Simulation summary

Within r²SCAN with HSE06 band edges, zinc on the titanium site (Zn_Ti) in rutile TiO2 (dopant-favourable growth limit, (Δμ_Zn, Δμ_Ti) = (-2.35, -7.76) eV with respect to the elements) (remark: not checked against measurements) is found to have an E_f(q = +1, E_F = E_VBM) of 3.14 eV, an E_f(q = -2, E_F = E_VBM) of 4.32 eV and a ΔH_f (E_F = E_VBM + E_g/2) of 0.94 eV.
Within HSE06, Pd on Si's site in beta-Si3N4 [P63/m] (with the pure elements as reservoirs) (remark: a hybrid suits this metal reservoir poorly; not checked against measurements) is found to have an E_f(q = -3, E_F = E_VBM) of 17.29 eV and an E_f(q = -4, E_F = E_VBM) of 21.85 eV.
Interstitial argon (Ar_i) in wurtzite GaN (optimal growth conditions for doping, Ar at 0 eV on a chemical-potential scale where the pure element is 0) was studied in r²SCAN with HSE06 band edges (remark: a lower state may be missing; not checked against measurements), where its E_f(q = +2, E_F = E_VBM) equals 7.89 eV, its E_f(q = +1, E_F = E_VBM) equals 8.45 eV, its E_f(q = 0, E_F = E_VBM) equals 9.91 eV and its ΔH_f (E_F = E_VBM + E_g/2) equals 9.91 eV.
Within r²SCAN with HSE06 band edges, carbon on the hafnium site (C_Hf) in ordered Hf0.5Zr0.5O2 [Cmmm] (dopant-favourable growth limit, (Δμ_C, Δμ_Hf) = (-1.89, -9.21) eV with respect to the elements) (remark: the host itself is unstable; the chemical potentials are unsure; not checked against measurements) is found to have an E_f(q = +4, E_F = E_VBM) of -0.41 eV, an E_f(q = +3, E_F = E_VBM) of 0.57 eV, an E_f(q = +2, E_F = E_VBM) of 2.06 eV, an E_f(q = 0, E_F = E_VBM) of 2.59 eV, an E_f(q = -1, E_F = E_VBM) of 7.34 eV and an E_f(q = -2, E_F = E_VBM) of 10.79 eV.
Within r²SCAN with HSE06 band edges, nickel on the silicon site (Ni_Si) in sinoite (Si2ON2) (dopant-favourable growth limit, (Δμ_Ni, Δμ_Si) = (-0.02, -1.69) eV with respect to the elements) (remark: not checked against measurements) is found to have an E_f(q = +1, E_F = E_VBM) of 4.91 eV, an E_f(q = 0, E_F = E_VBM) of 5.57 eV, an E_f(q = -1, E_F = E_VBM) of 7.12 eV, an E_f(q = -2, E_F = E_VBM) of 10.90 eV and a ΔH_f (E_F = E_VBM + E_g/2) of 3.81 eV.
Within r²SCAN with HSE06 band edges, interstitial boron (B_i) in ZnInGaO4 [R3m] (optimal growth conditions for doping, B at -2.19 eV on a chemical-potential scale where the pure element is 0) (remark: a lower state may be missing; an unsure finite-size correction; not checked against measurements) is found to have an E_f(q = +3, E_F = E_VBM) of -5.38 eV and a ΔH_f (E_F = E_VBM + E_g/2) of -0.83 eV.
Interstitial Zn in beta-Ga2O3 [C2/m] (in the growth that favours it most, with chemical potentials relative to the elements of -0.3 eV for Zn) was studied in r²SCAN with HSE06 band edges + a hydrogenic model with r²SCAN's band mass (remark: a lower state may be missing; not checked against measurements), where its E_f(q = +1, E_F = E_VBM) equals 0.56 eV and its E_f(q = 0, E_F = E_VBM) equals 4.72 eV.
Zirconium on the tin site (Zr_Sn) in alpha-SnO [P4/nmm] (dopant-favourable growth limit, (Δμ_Zr, Δμ_Sn) = (-5.56, 0) eV with respect to the elements) was studied in r²SCAN+rVV10 with HSE06 band edges (remark: an unsure finite-size correction; the defect may not keep this charge in a larger cell; not checked against measurements), where its E_f(q = +2, E_F = E_VBM) equals 3.15 eV.
Within r²SCAN+rVV10 with HSE06 band edges, interstitial arsenic (As_i) in h-BN (optimal growth conditions for doping, As at 0 eV on a chemical-potential scale where the pure element is 0) (remark: a lower state may be missing; not checked against measurements) is found to have an E_f(q = +1, E_F = E_VBM) of 3.56 eV, an E_f(q = 0, E_F = E_VBM) of 5.80 eV, an E_f(q = -1, E_F = E_VBM) of 9.05 eV, an E_f(q = -2, E_F = E_VBM) of 14.08 eV and a ΔH_f (E_F = E_VBM + E_g/2) of 5.80 eV.
Within r²SCAN with HSE06 band edges, chlorine on the fluorine site (Cl_F) in α-AlF3 [R-3c] (dopant-favourable growth limit, (Δμ_Cl, Δμ_F) = (-2.37, -5.17) eV with respect to the elements) (remark: not checked against measurements) is found to have an E_f(q = +1, E_F = E_VBM) of -1.17 eV, an E_f(q = 0, E_F = E_VBM) of 1.27 eV and a ΔH_f (E_F = E_VBM + E_g/2) of 1.27 eV.
Tantalum on the aluminum site (Ta_Al) in ordered Sc0.125Al0.875N [Cm] (ordered alloy, Wyckoff position 2a, neighbors: 4 N, mean distance 1.91 Å, optimal growth conditions for incorporation on this site, element-referenced chemical potentials Ta: -0.43 eV, Al: -0.35 eV) was studied in r²SCAN with HSE06 band edges (remark: the host itself is unstable; the chemical potentials are unsure; not checked against measurements), where its E_f(q = +2, E_F = E_VBM) equals -3.53 eV, its E_f(q = +1, E_F = E_VBM) equals -0.17 eV, its E_f(q = 0, E_F = E_VBM) equals 3.77 eV, its E_f(q = -1, E_F = E_VBM) equals 8.47 eV, its E_f(q = -2, E_F = E_VBM) equals 13.81 eV and its ΔH_f (E_F = E_VBM + E_g/2) equals 1.81 eV.
Interstitial nickel (Ni_i) in ordered In0.125Al0.875N [Cm] (ordered alloy, Ni chemical potential of -0.6 eV with respect to elemental nickel) was studied in r²SCAN with HSE06 band edges (remark: a lower state may be missing; not checked against measurements), where its E_f(q = +2, E_F = E_VBM) equals 0.56 eV, its E_f(q = +1, E_F = E_VBM) equals 2.48 eV, its E_f(q = 0, E_F = E_VBM) equals 5.14 eV, its E_f(q = -1, E_F = E_VBM) equals 10.08 eV, its E_f(q = -2, E_F = E_VBM) equals 14.94 eV and its ΔH_f (E_F = E_VBM + E_g/2) equals 4.74 eV.